rhombohedral CdTlF6 (R-3, no. 148) was studied in vdW-DF2 (remark: doubtful: it includes the strain energy of another functional's geometry), where its ΔHf equals -1.74 eV atom⁻¹. Within hybrid DFT (HSE06), orthorhombic ZrAlSb2 (Amm2, no. 38) (remark: doubtful: it includes the strain energy of another functional's geometry) is found to have a ΔHf of -0.54 eV atom⁻¹. tetragonal AgIn3P2Te2 (P-4m2, no. 115) was studied in r2SCAN+D3(BJ) (remark: doubtful: it includes the strain energy of another functional's geometry), where its ΔHf equals -0.33 eV atom⁻¹. cubic YScAg2 (Fm-3m, no. 225) was studied in PET-OMat-S (machine-learned potential), where its ΔHf equals -0.30 eV atom⁻¹. Within DFT-PBEsol, PdAl2 (Fm-3m) is found to have a ΔHf of -0.62 eV atom⁻¹. Within OFR2, Na2LaBiTe4 (P2/m) is found to have a ΔHf of -1.05 eV atom⁻¹. tetragonal Fe2CoNiPd4P4 (I-42m, no. 121) was studied in r2SCAN-L, where its ΔHf equals -0.50 eV atom⁻¹. Within BLYP, rhombohedral SrMgTe2 (R-3m, no. 166) (remark: doubtful: it includes the strain energy of another functional's geometry) is found to have a ΔHf of -1.33 eV atom⁻¹.